Compound  Space group  Case  Method  Remark  Pair interaction energy E_int (negative values indicate attraction) [eV]
Ga7HgP4As4  P1  widely separated impurity pair  DFT (LDA)  doubtful: it includes the strain energy of another functional's geometry  -0.855
Mg4Al7Ge  C2  dopants on nearby sites  PET-OMat-S (machine-learned potential)  -  0.008
Zn4Ge4SiAs7  P1  dopant pair: middle  DFT (r2SCAN)  -  0.026
Ta3W3S6SbTe5  P31m  dopants on nearby sites  r2SCAN+rVV10+SOC  doubtful: it includes the strain energy of another functional's geometry  -0.426
Nb3W9S16Cl2Te6  Cm  far pair  HISS  doubtful: it includes the strain energy of another functional's geometry  -1.162
Zr6PS9Te2  -  isolated sheet, widely separated impurity pair  DFT (r2SCAN)  doubtful: the reference from which the result counts may be unsound  -0.648
LaMo11Ir4  Immm  dopants on nearby sites  hybrid DFT (HSE06)  doubtful: it includes the strain energy of another functional's geometry  -0.679
CoRh7Al8  I4/mmm  dopants on nearby sites  MACE-MPA-0 (machine-learned potential)  -  -0.040
PdB11Si4  P1  dopants on nearby sites  vdW-DF3-opt1  doubtful: it includes the strain energy of another functional's geometry  -4.351
Mg6La3Zn3AsP8  P-62m  dopant pair: middle  DFT (PBEsol)  -  0.000
YZr5Ti6Ir6  Cm  dopant pair: middle  DFT (PBEsol)  doubtful: the cell, or its vacuum, may be too small for this result  -0.019
Mg19Sn2In3  P1  widely separated impurity pair  TM  doubtful: it includes the strain energy of another functional's geometry  -0.107